Computed values

[RPBE] a single Sb adatom at a B step (with a triangular microfacet) of Pt(111) (remark: not checked against measurements; the program warned about an electronic state): adsorption energy of the adatom attached to the step from the lower terrace, free-atom reference (negative = bound) = -4.419 eV
[r2SCAN-D4/SMD//B3LYP-D4] aqueous cleavage of the Si-O bond in Si(OH)F2-OH by H2O with help from H3PO4, 3 further explicit waters, etchant at 1 mol/L, associative path (remark: this method missed its lab check): ΔG‡ at 25 °C (maximum rise in G from the reactants or any prior minimum) = 31.9 kJ mol⁻¹, common logarithm of the transition-state theory (TST) rate per bond per second in 1 molar etchant at 25 °C = 7.2